DFT results

| compound | space group | method | remark | result |
|---|---|---|---|---|
| CuIn3P2Se2 | P-4m2 | PBEsol | without LO-TO splitting | ω_max(Γ) 322 cm-1 |
| Cs2AuBr | R3m | PBEsol | - | bulk elastic modulus 11 GPa |
| FeB (iron monoboride) | P-6m2 | PBEsol+DMFT | - | largest persistent d-electron local moment in the paramagnet 0.189 Bohr magnetons; highest instantaneous on-site magnetic moment of the d electrons 1.639 Bohr magnetons; quasiparticle mass enhancement factor m*/mb 1.384 |
| MoAu2Cu | P4mm | PBEsol+DMFT | - | largest persistent d-electron local moment in the paramagnet 0.208 Bohr magnetons; highest instantaneous on-site magnetic moment of the d electrons 1.810 Bohr magnetons; quasiparticle mass enhancement factor m*/mb 1.115 |